First-principles data

According to DFT (r2SCAN), a (100)-oriented surface of CoO4V (space group Cmcm, No. 63) (8.1 Å film) has an ionization energy of 6.07 eV.
At the DFT (r2SCAN) level, a neutral interstitial B atom in Ag5O6Pb2 (space group P-31m, No. 162) (26-atom cell) shows an average DOS within approximately ±0.4 eV of the Fermi level of 0.063 states/eV per atom.
According to r²SCAN+rVV10, the (010) surface of CdHgS2 (space group Pmc21) (21.5 Å film) has an electron affinity of 5.15 eV.
According to DFT (r2SCAN), the (100) surface of Pt6Ni5Al (space group C2/m) (19.4 Å film) (remark: doubtful: it includes the strain energy of another functional's geometry) has a specific surface energy of 1.72 J m-2.
According to DFT-PBEsol, As substituting for Ge in BaRh2Ge2 (space group I4/mmm) (10% As) has an average DOS within approximately ±0.4 eV of the Fermi level of 0.387 states/eV per atom.
According to DFT-PBEsol, a (10-10)-oriented surface of CrKS2 (space group P-3m1, No. 164) (12.4 Å film) has an ionization energy of 3.48 eV.
At the DFT-PBEsol level, Ga substituting for Al in Sr3HfAl2O9 (space group P-3m1) (16.7% Ga) shows an average DOS within approximately ±0.4 eV of the Fermi level of 0.610 states/eV per atom.
According to hybrid DFT (HSE06), a (001)-oriented surface of HfSnZr (space group P4/nmm, No. 129) (7.9 Å film) has a computed Eg of 0.00 eV.
According to DFT (r2SCAN), a (100)-oriented surface of HgSnTe4Tl2 (space group I-42m, No. 121) (4.2 Å film) has an electron affinity of 4.45 eV.
According to optB88-vdW, Pd2Ti (space group I4/mmm, No. 139) has an average DOS within approximately ±0.4 eV of the Fermi level of 0.649 states/eV per atom.
According to DFT (r2SCAN), Ag2Au9Pd (space group P4/mmm, No. 123) has a cell parameter a of 4.128 Å and a lattice constant c of 12.14 Å.
At the r²SCAN50 level, BrCl3CsH2Rb (space group C2, No. 5) shows an energy relative to the composition-weighted average of CsRbH2Cl4 and CsRbH2Br4 in their I422 forms of -6.357 meV per atom.
According to DFT (r2SCAN), a (11-20)-oriented surface of Ir3Pt (space group R-3m, No. 166) (5.5 Å film) has a work function φ of 5.16 eV.
According to PBEsol+U+SOC, a neutral O interstitial in O2U (space group Fm-3m, No. 225) (24-atom cell) has a total spin magnetic moment of the cell of 9.059 Bohr magnetons, a maximum site-projected spin moment of 1.591 Bohr magnetons and a largest magnitude of the atomic orbital moment μL of 2.977 Bohr magnetons.
According to hybrid DFT (HSE06), a (101)-oriented surface of N4Sc4Zr (space group I4/m, No. 87) (11.4 Å film) has a work function φ of 2.92 eV.
According to DFT-PBEsol, a (010)-oriented film of NbW (about 11 Å thick ({100} on the underlying cubic axes), with Re for the outermost W) has an average nearest-neighbor distance of 2.616 Å, a thickness between the outermost atoms of 9.594 Å and a nearest-neighbor distance between a substituted site and the rest of the film of 2.467 Å.
At the MGGAC level, Cr3MnGa2 (space group P4mm) shows an average DOS within approximately ±0.4 eV of the Fermi level of 0.719 states/eV per atom.
According to TM, a sheet of WMoS2Te2 (space group Pm) (1 layer) has an ionization energy of 5.00 eV.
According to TASK, a (110)-oriented surface of Mg2SrY (space group P4/mmm, No. 123) (11.1 Å film) has a computed Eg of 0.00 eV.
At the DFT-PBEsol level, a (11-20) film of BaYZn2Ge2 (about 8 Å thick (on the ordered crystal's own axes)) shows a work function φ of 3.41 eV.
At the optB86b-vdW level, a (001)-oriented surface of anticotunnite Mg2Si (12.0 Å film) (remark: doubtful: it includes the strain energy of another functional's geometry) shows a specific surface energy of 0.92 J m-2.
At the hybrid DFT (HSE06) level, Sr at the La position in BiLa2S (space group R-3m, No. 166) (1 in 14) shows an average DOS within approximately ±0.4 eV of the Fermi level of 0.357 states/eV per atom.
According to PET-OMat-S (machine-learned potential), a neutral Se monovacancy (next to 3 V) in MnSe3V (space group Pm, No. 6) (30-atom cell, from the pure elements) (remark: doubtful: it includes the strain energy of another functional's geometry) has a formation enthalpy of 1.96 eV.
According to DFT (r2SCAN), Sc7Ge2Te2 (space group Imm2) has a cell parameter a of 4.004 Å, a unit-cell parameter b of 13.87 Å, a lattice constant c of 8.870 Å, a calculated density of 4.821 g/cm3, an average nearest-neighbor distance of 2.798 Å and a shortest nearest-neighbor distance of 2.720 Å.